DFT-PBEsol run on Cu3Sn (space group P63/mmc) finished: DOS within ~0.2 eV of EF = 0.259 states/eV per atom
optB88-vdW run on Ni2GeSi (space group Pmn21), (100) surface plane, 8.5 Å film finished: DOS within ~0.2 eV of EF = 0.478 states/eV per atom
DFT-PBEsol run on Al3Co3Ti2 (space group R3m), (11-20) surface plane, 6.9 Å film finished: DOS within ~0.2 eV of EF = 0.965 states/eV per atom, spin polarization P close to the Fermi level = -31.42 %, max. atomic spin moment ms = 1.805 Bohr magnetons
DFT-PBEsol run on Ba3Sr (space group Fm-3m), (110) surface, 3.4 Å film (remark: doubtful) finished: DOS within ~0.2 eV of EF = 2.113 states/eV per atom
DFT-PBE run on Cu, (001) film, about 11 Å thick finished: DOS within ~0.2 eV of EF = 0.333 states/eV per atom
DFT-PBE run on FeB-type lanthanum monosilicide (space group Pnma) finished: DOS within ~0.2 eV of EF = 0.810 states/eV per atom
DFT-PBEsol run on Ga2Ta3, (100) surface slab, about 10 Å thick, with Pb for the outermost Ga finished: DOS within ~0.2 eV of EF = 0.608 states/eV per atom
DFT-PBE run on PdNi2 (space group P-3m1), (10-10) surface, 4.6 Å film finished: DOS within ~0.2 eV of EF = 1.787 states/eV per atom, spin polarization P close to the Fermi level = -80.70 %, max. atomic spin moment ms = 0.877 Bohr magnetons
DFT-PBEsol run on MnTaGe4 (space group C2/m), (100) surface plane, 12.2 Å film finished: DOS within ~0.2 eV of EF = 0.541 states/eV per atom, spin polarization P close to the Fermi level = 7.57 %, max. atomic spin moment ms = 1.686 Bohr magnetons
r2SCAN+rVV10 run on Ag, (0001) film, about 7 Å thick, with Au for the outermost Ag finished: DOS within ~0.2 eV of EF = 0.280 states/eV per atom
DFT-PBE run on NiPdSi (space group P-62m), (10-10) surface plane, 16.0 Å film finished: DOS within ~0.2 eV of EF = 0.313 states/eV per atom
DFT-PBEsol run on CdLa, (110) surface slab, about 11 Å thick, with Hg for the outermost Cd finished: DOS within ~0.2 eV of EF = 1.124 states/eV per atom
DFT-PBEsol run on NiAs-type VP (space group P63/mmc), (10-10) surface, 8.0 Å film finished: DOS within ~0.2 eV of EF = 0.906 states/eV per atom
DFT-PBEsol run on MoWSi4 (space group C2/m), (100) surface plane, 15.6 Å film finished: DOS within ~0.2 eV of EF = 0.303 states/eV per atom
DFT-PBE run on TiCoSi (space group Pnma), (001) surface, 3.4 Å film finished: DOS within ~0.2 eV of EF = 1.177 states/eV per atom
DFT-PBE run on NbTaN2 (space group P-6m2) (remark: doubtful) finished: DOS within ~0.2 eV of EF = 0.065 states/eV per atom
DFT (LDA) run on Cr2SbTe (space group P-6m2), (11-20) surface plane, 8.0 Å film finished: DOS within ~0.2 eV of EF = 0.626 states/eV per atom, spin polarization P close to the Fermi level = 16.70 %, max. atomic spin moment ms = 3.175 Bohr magnetons
DFT (LDA) run on nickel disilicide (space group Fm-3m) finished: DOS within ~0.2 eV of EF = 0.305 states/eV per atom, mean magnitude of the group velocity on the Fermi surface = 6.940 10⁵ m/s
DFT-r2SCAN run on Ru2LaAs2 (space group I4/mmm) finished: DOS within ~0.2 eV of EF = 0.486 states/eV per atom
WC run on CuNi (space group C2/m), (110) surface plane, 4.7 Å film finished: DOS within ~0.2 eV of EF = 1.339 states/eV per atom, spin polarization P close to the Fermi level = -73.95 %, max. atomic spin moment ms = 0.538 Bohr magnetons
DFT (LDA) run on hcp nickel (space group P63/mmc) finished: DOS within ~0.2 eV of EF = 2.107 states/eV per atom, spin polarization P close to the Fermi level = -82.58 %, max. atomic spin moment ms = 0.630 Bohr magnetons; vs measured: Ni (fcc, Fm-3m): ordered moment = 0.6 μB (for Ni, 0 K, neutron diffraction)
DFT-PBEsol run on φ-In2Ag finished: DOS within ~0.2 eV of EF = 0.418 states/eV per atom
DFT-r2SCAN run on Ni2Fe5 (space group C2/m), (100) surface plane, 8.2 Å film finished: DOS within ~0.2 eV of EF = 0.816 states/eV per atom, spin polarization P close to the Fermi level = -68.07 %, max. atomic spin moment ms = 2.896 Bohr magnetons
rev-vdW-DF2 run on PbSi2 (space group P3m1), (11-20) surface plane, 6.3 Å film finished: DOS within ~0.2 eV of EF = 0.320 states/eV per atom
DFT-PBE run on IrCoAl2 (space group P4/mmm), (110) surface, 6.2 Å film finished: DOS within ~0.2 eV of EF = 0.606 states/eV per atom, spin polarization P close to the Fermi level = -19.86 %, max. atomic spin moment ms = 0.543 Bohr magnetons
DFT (LDA) run on rhombohedral bismuth, (11-20) surface plane, 11.3 Å film (remark: doubtful) finished: DOS within ~0.2 eV of EF = 0.115 states/eV per atom
DFT (LDA) run on TiZrSi2 (space group Pmn21), (010) surface plane, 20.1 Å film finished: DOS within ~0.2 eV of EF = 0.477 states/eV per atom
DFT-r2SCAN run on TaCo2Al (space group P4/mmm), (110) surface, 7.9 Å film finished: DOS within ~0.2 eV of EF = 0.948 states/eV per atom
DFT-PBEsol run on NbTiO4 (space group Cmmm), (100) surface plane, 13.2 Å film finished: DOS within ~0.2 eV of EF = 0.485 states/eV per atom
DFT-PBE run on Nb2CN (space group Imm2) finished: DOS within ~0.2 eV of EF = 0.521 states/eV per atom, mean magnitude of the group velocity on the Fermi surface = 3.354 10⁵ m/s
vdW-DF-cx run on 2H-tantalum disulfide, two-dimensional crystal, 3 layers finished: DOS within ~0.2 eV of EF = 0.755 states/eV per atom
DFT-PBE run on Ni2CoSi6 (space group I4/mmm), (100) surface plane, 3.8 Å film finished: DOS within ~0.2 eV of EF = 0.442 states/eV per atom